Computed values

Formula	Symmetry	Case	Method	Remark	Result
bare W(110)	-	surface W atom (bonded to 10 W, and to N and Sn of the adsorbate; 0.1 Å above the adsorbate-free surface's top heavy atom; one of 3 alike) beside reacted Sn(NMe2)4 (split into C4H12N2Sn (on W) and 2 × C2H6N (on W)), coverage 0.88 per nm²	r2SCAN on r2SCAN+rVV10 geometries	other products may be lower	Bader effective charge of tungsten in the ground state 0.26 e; Bader charge on core-ionised W, counting the hole's positive charge -0.32 e
2H-WSe2	P63/mmc	complex formed by a Se vacancy and H in an interstitial position, 2H, expt. lattice, +1 charge state	r2SCAN meta-GGA	-	3-atom average of the W net atomic charge (Bader) at 2.2 Å from the defect center 1.05 e; net atomic charge from Bader analysis for one Se atom 3.1 Å from the center of the defect -0.49 e; 6-atom average of the Se net atomic charge (Bader) at 3.2 Å from the defect center -0.53 e; 2-atom average of the W net atomic charge (Bader) at 4.0 Å from the defect center 1.08 e; 3-atom average of the Se net atomic charge (Bader) at 4.0 Å from the defect center -0.54 e; 5-atom average of the Se net atomic charge (Bader) at 4.4 Å from the defect center -0.50 e
amorphous SiO2 with 4.1 OH per nm²	-	W atom (in a molecule with no bond to the surface; bonded to 6 C) of intact adsorbed W(CO)6, coverage 0.69 per nm²	r2SCAN on r2SCAN+rVV10 geometries	one small patch, and a learned potential made the glass; the surface is metastable, as it has a lower form	Bader effective charge of tungsten in the ground state 1.58 e; Bader charge on core-ionised W, counting the hole's positive charge 1.32 e; screening electrons gained by the adsorbate with the core hole (Bader count, which overstates charge transfer) 0.05